[MGGAC] SnCa2Te3 (space group Immm, #71): effective mass of electrons = 0.16 m_e
[DFT-r2SCAN] Zn2CdBeS4 (space group R3m, #160): effective mass of electrons = 0.23 m_e
[SCAN+rVV10] ordered Mg1.5Zn0.5SnO4 (space group P-3m1, #164): effective mass of electrons = 0.31 m_e
[WC] FeCsF6 (space group R-3m, #166) (remark: doubtful): effective mass of electrons = 5.80 m_e
[optB88-vdW] Ca4H6BrCl (space group C2/m) (remark: doubtful): effective mass of electrons = 0.63 m_e
[DFT-r2SCAN] Li3SbSe3S (space group Cm) (remark: doubtful): effective mass of electrons = 0.75 m_e
[HSE06+D3(BJ)] ordered Si0.75Ge0.25SSe (space group P1, #1): effective mass of electrons = 0.76 m_e
[revTPSS] calcium thioaluminate (space group I422, #97): effective mass of electrons = 0.50 m_e
[DFT-r2SCAN] In3BP4 (space group Pmm2, #25): effective mass of electrons = 0.30 m_e
[optB88-vdW] CsRbSe2 (space group Pmc21): effective mass of electrons = 1.23 m_e
[TM] ordered BeAs0.5P3.5 (space group P1, #1): effective mass of electrons = 0.65 m_e
[SCAN] phase III potassium nitrate: effective mass of electrons = 2.60 m_e
[r2SCAN+D3(BJ)] CuAu2FrS2 (space group C2/m, #12): effective mass of electrons = 0.35 m_e
[DFT-r2SCAN] Cu2SiSeTe2 (space group Cmc2_1, #36): effective mass of electrons = 0.44 m_e
[optPBE-vdW] ZnCdMgSe3 (space group Imm2, #44): effective mass of electrons = 0.11 m_e
[DFT-PBEsol] HfLuNO2 (space group I2_12_12_1, #24): effective mass of electrons = 0.48 m_e
[DFT-HSE06] GaAlIn2As2PSb (space group Pm): effective mass of electrons = 0.05 m_e
[DFT-r2SCAN] CuZnBa4O6 (space group C2/m, #12) (remark: doubtful: two programs disagree under PBEsol): effective mass of electrons = 0.64 m_e
[DFT (LDA)] KSnFI2 (space group P21/m) (remark: doubtful): effective mass of electrons = 0.63 m_e
[DFT-PBEsol] Sr3PCl3 (space group Pm-3m): effective mass of electrons = 0.41 m_e
[DFT-r2SCAN] ordered GaP0.2As0.8 (space group R3m, #160): effective mass of electrons = 0.07 m_e
[DFT-PBEsol] ordered Zr0.5Ti0.5PtSi (space group P-4m2, #115): effective mass of electrons = 0.51 m_e
[DFT-r2SCAN] CdBeSSe (space group Pmn21): effective mass of electrons = 0.24 m_e
[GLLB-SC] SnZrCl6 (space group R-3): effective mass of electrons = 0.74 m_e